Relaxed structures from a DFT study of atomic H adsorbed on Si-terminated tetragonal WSi2(112) precovered with 6.4 CH per nm²

They can include metastable forms and reference structures, such as a clean host or a free molecule. Learned potentials proposed many of the starting structures, and made any amorphous part.

A slab (C8H9Si60W24), relaxed in rev-vdW-DF2 with the first 48 atoms held:
101
Lattice="12.8777 0 0 -3.2607 9.6582 0 0 0 22.5" pbc="T T F"
Si 3.079 3.092 6
Si 9.518 3.092 6
Si -0.154 6.311 6
Si 6.285 6.311 6
Si 3.051 9.531 6
Si 9.49 9.531 6
Si 5.51 2.3 6.67
Si 11.949 2.3 6.67
Si 2.276 5.519 6.67
Si 8.715 5.519 6.67
Si -0.957 8.739 6.67
Si 5.482 8.739 6.67
W 1.479 1.485 7.322
W 7.918 1.485 7.322
W 4.685 4.705 7.322
W 11.124 4.705 7.322
W 1.451 7.924 7.322
W 7.89 7.924 7.322
Si 3.887 0.671 7.973
Si 10.326 0.671 7.973
Si 0.654 3.89 7.973
Si 7.093 3.89 7.973
Si 3.86 7.109 7.973
Si 10.299 7.109 7.973
Si 3.085 3.098 8.643
Si 9.524 3.098 8.643
Si -0.148 6.317 8.643
Si 6.29 6.317 8.643
Si 3.057 9.537 8.643
Si 9.496 9.537 8.643
W 5.493 2.283 9.294
W 11.932 2.283 9.294
W 2.26 5.503 9.294
W 8.699 5.503 9.294
W -0.973 8.722 9.294
W 5.465 8.722 9.294
Si 1.462 1.468 9.946
Si 7.901 1.468 9.946
Si 4.668 4.688 9.946
Si 11.107 4.688 9.946
Si 1.435 7.907 9.946
Si 7.874 7.907 9.946
Si 3.893 0.676 10.616
Si 10.332 0.676 10.616
Si 0.66 3.896 10.616
Si 7.099 3.896 10.616
Si 3.866 7.115 10.616
Si 10.304 7.115 10.616
W 3.091 3.089 11.268
W 6.271 6.305 11.275
W 3.059 9.518 11.324
W 9.502 9.549 11.278
W 9.521 3.1 11.374
W -0.169 6.337 11.392
Si 2.25 5.524 11.91
Si 5.533 2.263 11.964
Si 11.944 2.284 11.981
Si 8.694 5.509 11.989
Si 5.463 8.72 11.986
Si -0.973 8.766 11.991
Si 7.863 7.938 12.436
Si 1.513 1.537 12.52
Si 4.676 4.646 12.523
Si 7.943 1.483 12.705
Si 11.151 4.749 12.741
Si 1.425 7.969 12.736
W 10.358 0.642 13.177
W 3.924 0.723 13.22
W 0.699 3.865 13.152
W 7.074 3.898 13.183
W 3.888 7.06 13.175
W 10.206 7.183 13.164
Si 2.947 3.193 13.834
Si 6.008 6.043 13.921
Si 2.976 9.517 13.929
Si 9.185 9.263 13.975
Si 9.635 3.289 14.056
Si -0.343 6.533 14.088
Si 2.314 5.566 14.417
Si -0.45 2.186 14.63
Si 5.793 2.354 14.745
Si 8.537 6.141 14.713
Si 5.96 8.61 14.663
Si -1.122 9.481 14.737
C 10.616 2.042 14.993
C 3.973 2.279 14.982
C 8.396 4.303 15.002
C 0.6 5.262 14.963
C 4.121 8.511 14.973
C -1.3 7.702 15.085
C 0.504 0.656 15.269
C 6.914 7.022 15.274
H 3.708 8.221 15.948
H 6.399 1.834 16.035
H 10.233 1.787 15.988
H 3.556 2.1 15.98
H 8.126 3.882 15.981
H 0.334 4.993 15.99
H -1.643 7.309 16.05
H 0.125 0.264 16.235
H 6.485 6.592 16.2

A slab (C8H9Si60W24), relaxed in rev-vdW-DF2 with the first 48 atoms held:
101
Lattice="12.8777 0 0 -3.2607 9.6582 0 0 0 22.5" pbc="T T F"
Si 3.079 3.092 6
Si 9.518 3.092 6
Si -0.154 6.311 6
Si 6.285 6.311 6
Si 3.051 9.531 6
Si 9.49 9.531 6
Si 5.51 2.3 6.67
Si 11.949 2.3 6.67
Si 2.276 5.519 6.67
Si 8.715 5.519 6.67
Si -0.957 8.739 6.67
Si 5.482 8.739 6.67
W 1.479 1.485 7.322
W 7.918 1.485 7.322
W 4.685 4.705 7.322
W 11.124 4.705 7.322
W 1.451 7.924 7.322
W 7.89 7.924 7.322
Si 3.887 0.671 7.973
Si 10.326 0.671 7.973
Si 0.654 3.89 7.973
Si 7.093 3.89 7.973
Si 3.86 7.109 7.973
Si 10.299 7.109 7.973
Si 3.085 3.098 8.643
Si 9.524 3.098 8.643
Si -0.148 6.317 8.643
Si 6.29 6.317 8.643
Si 3.057 9.537 8.643
Si 9.496 9.537 8.643
W 5.493 2.283 9.294
W 11.932 2.283 9.294
W 2.26 5.503 9.294
W 8.699 5.503 9.294
W -0.973 8.722 9.294
W 5.465 8.722 9.294
Si 1.462 1.468 9.946
Si 7.901 1.468 9.946
Si 4.668 4.688 9.946
Si 11.107 4.688 9.946
Si 1.435 7.907 9.946
Si 7.874 7.907 9.946
Si 3.893 0.676 10.616
Si 10.332 0.676 10.616
Si 0.66 3.896 10.616
Si 7.099 3.896 10.616
Si 3.866 7.115 10.616
Si 10.304 7.115 10.616
W 3.098 3.082 11.297
W -0.165 6.336 11.323
W 6.286 6.303 11.269
W 3.055 9.527 11.323
W 9.508 9.547 11.281
W 9.519 3.097 11.397
Si 5.519 2.263 11.928
Si 2.257 5.531 11.876
Si 11.949 2.288 11.99
Si 8.68 5.519 11.975
Si -0.969 8.749 11.984
Si 5.465 8.702 12
Si 7.876 7.925 12.436
Si 1.498 1.521 12.511
Si 4.647 4.667 12.521
Si 7.994 1.431 12.715
Si 11.14 4.748 12.697
Si 1.439 7.957 12.705
W 10.391 0.601 13.158
W 3.911 0.697 13.219
W 0.675 3.938 13.16
W 7.069 3.905 13.19
W 3.885 7.024 13.163
W 10.256 7.18 13.165
Si 2.835 3.128 13.879
Si -0.159 6.248 13.93
Si 5.981 6.001 13.998
Si 9.192 9.237 13.995
Si 2.982 9.655 14.045
Si 9.748 3.356 14.112
C 7.194 1.756 14.448
Si 5.51 2.532 14.444
Si 2.276 5.63 14.523
Si -1.109 9.196 14.633
Si -0.315 2.196 14.713
Si 8.562 6.212 14.719
Si 5.921 8.601 14.667
C 10.714 2.05 14.979
C 3.859 2.166 15.041
C 8.499 4.388 15.003
C -1.171 7.368 15
C 4.067 8.445 14.966
C 0.593 0.551 15.26
H 7.841 1.726 15.33
C 6.917 7.039 15.285
H 3.694 8.032 15.914
H 10.335 1.762 15.969
H 8.124 3.98 15.952
H 2.215 5.588 16.038
H -1.452 6.962 15.98
H 3.519 1.972 16.061
H 0.23 0.199 16.247
H 6.548 6.636 16.25

A slab (C8H9Si60W24), relaxed in rev-vdW-DF2 with the first 48 atoms held:
101
Lattice="12.8777 0 0 -3.2607 9.6582 0 0 0 22.5" pbc="T T F"
Si 3.079 3.092 6
Si 9.518 3.092 6
Si -0.154 6.311 6
Si 6.285 6.311 6
Si 3.051 9.531 6
Si 9.49 9.531 6
Si 5.51 2.3 6.67
Si 11.949 2.3 6.67
Si 2.276 5.519 6.67
Si 8.715 5.519 6.67
Si -0.957 8.739 6.67
Si 5.482 8.739 6.67
W 1.479 1.485 7.322
W 7.918 1.485 7.322
W 4.685 4.705 7.322
W 11.124 4.705 7.322
W 1.451 7.924 7.322
W 7.89 7.924 7.322
Si 3.887 0.671 7.973
Si 10.326 0.671 7.973
Si 0.654 3.89 7.973
Si 7.093 3.89 7.973
Si 3.86 7.109 7.973
Si 10.299 7.109 7.973
Si 3.085 3.098 8.643
Si 9.524 3.098 8.643
Si -0.148 6.317 8.643
Si 6.29 6.317 8.643
Si 3.057 9.537 8.643
Si 9.496 9.537 8.643
W 5.493 2.283 9.294
W 11.932 2.283 9.294
W 2.26 5.503 9.294
W 8.699 5.503 9.294
W -0.973 8.722 9.294
W 5.465 8.722 9.294
Si 1.462 1.468 9.946
Si 7.901 1.468 9.946
Si 4.668 4.688 9.946
Si 11.107 4.688 9.946
Si 1.435 7.907 9.946
Si 7.874 7.907 9.946
Si 3.893 0.676 10.616
Si 10.332 0.676 10.616
Si 0.66 3.896 10.616
Si 7.099 3.896 10.616
Si 3.866 7.115 10.616
Si 10.304 7.115 10.616
W 3.099 3.082 11.278
W 6.277 6.298 11.284
W 3.058 9.527 11.324
W 9.495 9.552 11.277
W 9.517 3.107 11.372
W -0.167 6.335 11.381
Si 5.526 2.27 11.927
Si 2.255 5.522 11.946
Si 11.947 2.291 11.993
Si 8.697 5.519 11.966
Si 5.46 8.709 12
Si -0.982 8.758 11.97
Si 7.859 7.939 12.436
Si 1.501 1.538 12.514
Si 4.647 4.659 12.544
Si 7.956 1.469 12.673
Si 11.152 4.758 12.741
Si 1.444 7.963 12.722
W 10.349 0.649 13.181
W 3.906 0.706 13.201
W 0.704 3.871 13.166
W 7.1 3.895 13.201
W 3.869 7.063 13.167
W 10.204 7.195 13.162
Si 2.921 3.155 13.856
Si 5.981 6.024 13.942
Si 2.983 9.518 13.945
Si -0.291 6.55 14.045
Si 9.175 9.274 13.968
Si 9.682 3.319 14.065
Si 5.66 2.293 14.426
Si -0.42 2.198 14.66
Si 2.45 5.542 14.711
Si 8.544 6.183 14.719
Si 5.941 8.604 14.657
Si -1.14 9.438 14.7
C 0.63 5.298 14.93
C 10.637 2.046 14.998
C 3.937 2.182 14.988
C 8.438 4.345 14.991
C 4.11 8.486 14.997
C -1.301 7.665 15.059
C 0.512 0.643 15.264
C 6.902 7.023 15.271
H 0.295 5.033 15.94
H 10.24 1.783 15.986
H 3.589 2.036 16.015
H 8.116 3.927 15.953
H 3.054 4.993 15.991
H -1.597 7.252 16.031
H 3.706 8.212 15.98
H 0.144 0.239 16.228
H 6.492 6.615 16.216

A slab (C8H9Si60W24), relaxed in rev-vdW-DF2 with the first 48 atoms held:
101
Lattice="12.8777 0 0 -3.2607 9.6582 0 0 0 22.5" pbc="T T F"
Si 3.079 3.092 6
Si 9.518 3.092 6
Si -0.154 6.311 6
Si 6.285 6.311 6
Si 3.051 9.531 6
Si 9.49 9.531 6
Si 5.51 2.3 6.67
Si 11.949 2.3 6.67
Si 2.276 5.519 6.67
Si 8.715 5.519 6.67
Si -0.957 8.739 6.67
Si 5.482 8.739 6.67
W 1.479 1.485 7.322
W 7.918 1.485 7.322
W 4.685 4.705 7.322
W 11.124 4.705 7.322
W 1.451 7.924 7.322
W 7.89 7.924 7.322
Si 3.887 0.671 7.973
Si 10.326 0.671 7.973
Si 0.654 3.89 7.973
Si 7.093 3.89 7.973
Si 3.86 7.109 7.973
Si 10.299 7.109 7.973
Si 3.085 3.098 8.643
Si 9.524 3.098 8.643
Si -0.148 6.317 8.643
Si 6.29 6.317 8.643
Si 3.057 9.537 8.643
Si 9.496 9.537 8.643
W 5.493 2.283 9.294
W 11.932 2.283 9.294
W 2.26 5.503 9.294
W 8.699 5.503 9.294
W -0.973 8.722 9.294
W 5.465 8.722 9.294
Si 1.462 1.468 9.946
Si 7.901 1.468 9.946
Si 4.668 4.688 9.946
Si 11.107 4.688 9.946
Si 1.435 7.907 9.946
Si 7.874 7.907 9.946
Si 3.893 0.676 10.616
Si 10.332 0.676 10.616
Si 0.66 3.896 10.616
Si 7.099 3.896 10.616
Si 3.866 7.115 10.616
Si 10.304 7.115 10.616
W 3.1 3.086 11.28
W 6.275 6.311 11.276
W 9.504 9.55 11.278
W 9.519 3.109 11.371
W -0.166 6.321 11.378
W 3.048 9.521 11.37
Si 2.257 5.511 11.917
Si 5.523 2.287 11.955
Si 11.939 2.28 11.983
Si 8.707 5.529 11.963
Si -0.977 8.745 11.981
Si 5.458 8.713 11.99
Si 7.863 7.939 12.43
Si 1.518 1.533 12.509
Si 4.672 4.661 12.53
Si 7.985 1.513 12.681
Si 11.156 4.747 12.749
Si 1.442 7.908 12.666
W 10.348 0.632 13.178
W 0.711 3.85 13.162
W 7.076 3.949 13.163
W 3.888 7.061 13.192
W 10.213 7.199 13.166
W 3.931 0.669 13.253
Si 2.962 3.16 13.865
Si 6.018 6.055 13.934
Si 6.366 0.052 14.019
Si 9.142 9.247 14.007
Si 9.642 3.308 14.075
Si -0.308 6.521 14.066
Si 2.333 5.552 14.437
Si 5.775 2.335 14.521
Si -0.449 2.179 14.634
H 1.418 9.327 14.578
Si 8.548 6.178 14.721
Si 5.945 8.605 14.681
Si -1.197 9.429 14.673
C 10.621 2.06 14.998
C 4.005 2.201 15.001
C 8.436 4.348 15.006
C 0.613 5.25 14.963
C 4.098 8.483 14.993
C -1.273 7.669 15.082
C 0.488 0.642 15.275
C 6.919 7.038 15.292
H 10.241 1.777 15.987
H 3.626 2.018 16.011
H 8.104 3.941 15.97
H 0.325 4.984 15.985
H 3.689 8.179 15.965
H -1.58 7.268 16.055
H 6.496 6.594 16.214
H 0.141 0.269 16.259

A slab (C8H9Si60W24), relaxed in rev-vdW-DF2 with the first 48 atoms held:
101
Lattice="12.8777 0 0 -3.2607 9.6582 0 0 0 22.5" pbc="T T F"
Si 3.079 3.092 6
Si 9.518 3.092 6
Si -0.154 6.311 6
Si 6.285 6.311 6
Si 3.051 9.531 6
Si 9.49 9.531 6
Si 5.51 2.3 6.67
Si 11.949 2.3 6.67
Si 2.276 5.519 6.67
Si 8.715 5.519 6.67
Si -0.957 8.739 6.67
Si 5.482 8.739 6.67
W 1.479 1.485 7.322
W 7.918 1.485 7.322
W 4.685 4.705 7.322
W 11.124 4.705 7.322
W 1.451 7.924 7.322
W 7.89 7.924 7.322
Si 3.887 0.671 7.973
Si 10.326 0.671 7.973
Si 0.654 3.89 7.973
Si 7.093 3.89 7.973
Si 3.86 7.109 7.973
Si 10.299 7.109 7.973
Si 3.085 3.098 8.643
Si 9.524 3.098 8.643
Si -0.148 6.317 8.643
Si 6.29 6.317 8.643
Si 3.057 9.537 8.643
Si 9.496 9.537 8.643
W 5.493 2.283 9.294
W 11.932 2.283 9.294
W 2.26 5.503 9.294
W 8.699 5.503 9.294
W -0.973 8.722 9.294
W 5.465 8.722 9.294
Si 1.462 1.468 9.946
Si 7.901 1.468 9.946
Si 4.668 4.688 9.946
Si 11.107 4.688 9.946
Si 1.435 7.907 9.946
Si 7.874 7.907 9.946
Si 3.893 0.676 10.616
Si 10.332 0.676 10.616
Si 0.66 3.896 10.616
Si 7.099 3.896 10.616
Si 3.866 7.115 10.616
Si 10.304 7.115 10.616
W 3.08 3.094 11.281
W 6.28 6.313 11.265
W 3.058 9.537 11.329
W 9.493 9.533 11.275
W 9.527 3.098 11.38
W -0.156 6.315 11.377
Si 5.51 2.276 12.008
Si 11.938 2.29 11.996
Si 2.266 5.502 11.99
Si 8.692 5.504 11.999
Si -0.966 8.739 11.985
Si 5.46 8.745 11.991
Si 4.675 4.691 12.441
Si 7.864 7.923 12.442
Si 1.468 1.494 12.456
Si 11.152 4.736 12.739
Si 1.462 7.949 12.705
Si 7.912 1.503 12.753
W 3.888 7.091 13.148
W 10.359 0.642 13.178
W 3.868 0.706 13.161
W 0.703 3.844 13.183
W 7.054 3.936 13.192
W 10.24 7.153 13.171
Si 5.958 6.05 13.93
Si 9.208 9.255 13.921
Si 2.849 2.798 13.965
Si 2.873 9.544 13.984
Si 9.623 3.255 14.06
Si -0.081 6.464 14.054
Si 5.905 8.605 14.638
Si -0.414 2.153 14.676
Si 2.765 5.431 14.658
Si 8.52 6.123 14.7
Si -1.063 9.386 14.739
Si 5.341 2.987 14.825
C 10.631 2.006 14.999
C 8.384 4.282 15.004
C 0.948 5.236 14.983
C -1.257 7.542 14.988
C 4.065 8.542 14.989
C 0.528 0.565 15.257
C 3.697 3.894 15.273
C 6.887 7.02 15.262
H 10.231 1.746 15.987
H 8.107 3.874 15.986
H 0.57 4.959 15.976
H -1.551 7.147 15.97
H 3.679 8.229 15.968
H 5.721 2.286 16.109
H 0.12 0.141 16.197
H 3.292 3.496 16.224
H 6.482 6.611 16.209

A slab (C8H8Si60W24), relaxed in rev-vdW-DF2 with the first 48 atoms held:
100
Lattice="12.8777 0 0 -3.2607 9.6582 0 0 0 22.5" pbc="T T F"
Si 3.079 3.092 6
Si 9.518 3.092 6
Si -0.154 6.311 6
Si 6.285 6.311 6
Si 3.051 9.531 6
Si 9.49 9.531 6
Si 5.51 2.3 6.67
Si 11.949 2.3 6.67
Si 2.276 5.519 6.67
Si 8.715 5.519 6.67
Si -0.957 8.739 6.67
Si 5.482 8.739 6.67
W 1.479 1.485 7.322
W 7.918 1.485 7.322
W 4.685 4.705 7.322
W 11.124 4.705 7.322
W 1.451 7.924 7.322
W 7.89 7.924 7.322
Si 3.887 0.671 7.973
Si 10.326 0.671 7.973
Si 0.654 3.89 7.973
Si 7.093 3.89 7.973
Si 3.86 7.109 7.973
Si 10.299 7.109 7.973
Si 3.085 3.098 8.643
Si 9.524 3.098 8.643
Si -0.148 6.317 8.643
Si 6.29 6.317 8.643
Si 3.057 9.537 8.643
Si 9.496 9.537 8.643
W 5.493 2.283 9.294
W 11.932 2.283 9.294
W 2.26 5.503 9.294
W 8.699 5.503 9.294
W -0.973 8.722 9.294
W 5.465 8.722 9.294
Si 1.462 1.468 9.946
Si 7.901 1.468 9.946
Si 4.668 4.688 9.946
Si 11.107 4.688 9.946
Si 1.435 7.907 9.946
Si 7.874 7.907 9.946
Si 3.893 0.676 10.616
Si 10.332 0.676 10.616
Si 0.66 3.896 10.616
Si 7.099 3.896 10.616
Si 3.866 7.115 10.616
Si 10.304 7.115 10.616
W 3.097 3.087 11.303
W -0.164 6.332 11.33
W 6.276 6.31 11.278
W 3.058 9.521 11.331
W 9.507 9.544 11.28
W 9.518 3.096 11.394
Si 5.523 2.263 11.926
Si 2.263 5.532 11.854
Si 11.941 2.282 11.987
Si 8.681 5.514 11.971
Si -0.97 8.746 11.984
Si 5.465 8.708 11.972
Si 7.874 7.919 12.438
Si 1.496 1.506 12.497
Si 4.657 4.663 12.539
Si 8.005 1.436 12.728
Si 11.125 4.742 12.698
Si 1.439 7.964 12.709
W 10.397 0.595 13.162
W 3.914 0.693 13.223
W 0.675 3.932 13.185
W 7.066 3.91 13.191
W 3.889 7.032 13.204
W 10.253 7.178 13.166
Si 2.821 3.05 13.877
Si -0.205 6.255 13.924
Si 6.256 0.02 14.041
Si 6.035 6.047 13.954
Si 9.182 9.218 14.013
Si 9.725 3.368 14.121
Si 2.248 5.576 14.312
Si 5.505 2.539 14.444
C 7.192 1.778 14.451
Si -1.118 9.194 14.627
Si -0.374 2.154 14.678
Si 8.574 6.23 14.739
Si 5.962 8.63 14.693
C 10.669 2.052 14.991
C 8.495 4.409 15.018
C -1.176 7.371 15.016
C 4.107 8.494 14.961
C 3.865 2.154 15.061
C 0.581 0.543 15.259
H 7.836 1.74 15.335
C 6.939 7.062 15.299
H 3.73 8.041 15.885
H 10.292 1.777 15.986
H 8.112 3.997 15.962
H -1.463 6.968 15.994
H 3.529 1.948 16.08
H 6.527 6.606 16.222
H 0.249 0.223 16.266
